Simulation summary

## ZnCrN2 (space group P63mc)
r²SCAN results
volume: 9 Å³ per atom

## TaCoNiSi3 (space group R3m)
SevenNet-l3i5 (machine-learned potential) results
remark: doubtful: it relaxed to a cell whose proportions differ from the given one's by over 8%
volume: 14 Å³ per atom